DFT results

MgHf3As4 in Pm-3m
functional: hybrid DFT (HSE06)
calculated electronic band gap: 0.00 eV

Cs2TeCl4Br2 in I4/mmm
functional: HISS
calculated electronic band gap: 3.31 eV

GaSbAs2 in R-3m, at the lattice parameters of GaAlAs2
functional: DFT (r2SCAN)
calculated electronic band gap: 0.00 eV

chalcopyrite CuAlS2 in I-42d
functional: LDA (VWN)
calculated electronic band gap: 1.70 eV
experimental value: band gap 3.5 eV (chalcopyrite)

Mg3Zn4Se7 in R3
functional: DD-PBE0
calculated electronic band gap: 3.07 eV

Al4P3As in Amm2, (010) plane strained biaxially by -3%
functional: r²SCAN+D3(BJ)
calculated electronic band gap: 1.27 eV

Ca2MgIn3Zn4 in C222
functional: hybrid DFT (HSE06)
calculated electronic band gap: 0.00 eV

Zr2TiN in Immm
functional: PBEsol+DMFT
calculated electronic band gap: 0.00 eV

H2SO4 in C2/c, at 3 GPa
functional: HSE06+D3(BJ)
calculated electronic band gap: 8.74 eV

Al3PAsSb in C222_1
functional: mBEEF
calculated electronic band gap: 1.74 eV

KTlIn2Cl4 in P2/m
functional: hybrid DFT (HSE06)
calculated electronic band gap: 2.70 eV

Zn2STe in P3m1, (11-20) plane strained biaxially by +1.2%
functional: DFT (PBEsol)
remark: doubtful: the gap is so narrow that the bands may be crossed or inverted
calculated electronic band gap: 0.08 eV
experimental value: unstrained ZnS0.5Te0.5 (alloy): band gap 2.36 eV

Sn3CdO4 in Amm2, at the lattice parameters of Sn3ZnO4
functional: r²SCAN+rVV10
calculated electronic band gap: 0.00 eV

Pd2Tl3 in P-3m1, -2.4% biaxial strain in (10-10), no Poisson relaxation
functional: DFT (r2SCAN)
calculated electronic band gap: 0.00 eV

Sn3Ge3Se2Te4 in Cm, at 3 GPa
functional: mBJ
calculated electronic band gap: 0.36 eV

K2Na2OSe in P4mm, +1.6% biaxial strain in the (100) plane, other dimensions held
functional: hybrid DFT (HSE06)
calculated electronic band gap: 2.66 eV